Computed values

the aqueous conversion of [Sn(H2O)6]⁴⁺ (octahedral, singlet) to [Sn(H2O)7]⁴⁺ (capped trigonal prismatic, singlet) (balanced by liquid water) was studied in LC-ωPBE-D3(BJ)/SMD//B3LYP-D4 with no outer waters (remark: not checked against measurements), where its ΔG°(25 °C) equals 16.9 kJ mol⁻¹.
the aqueous conversion of [Ba(NH3)(H2O)8]²⁺ (capped square antiprismatic, singlet) to [Ba(NH3)(H2O)7]²⁺ (square antiprismatic, singlet) (mass-balanced with liquid-phase water) was studied in LC-ωPBE-D3(BJ)/SMD//B3LYP-D4 with no outer waters (remark: not checked against measurements), where its ΔG°(25 °C) equals -15.4 kJ mol⁻¹.
the aqueous conversion of [Hf(OH)3(H2O)4]⁺ (pentagonal bipyramidal, singlet) to [Hf(OH)3(H2O)3]⁺ (octahedral, singlet) (mass-balanced with liquid-phase water) was studied in r2SCAN-D4/SMD//B3LYP-D4 with no outer waters (remark: not checked against measurements), where its ΔG°(25 °C) equals -16.5 kJ mol⁻¹.
the aqueous conversion of [Ni(C2H6NO)(H2O)4]⁺ (octahedral, triplet, ligand bound by 1 alcohol O and 1 amine N) to [Ni(C2H7NO)(OH)(H2O)4]⁺ (octahedral, triplet, ligand bound by 1 amine N, protonated at alcohol O) (balanced by liquid water; ligand, in any protonation state: ethanolamine) was studied in r2SCAN-D4/SMD//B3LYP-D4 with no outer waters (remark: not checked against measurements), where its ΔG°(25 °C) equals -0.4 kJ mol⁻¹.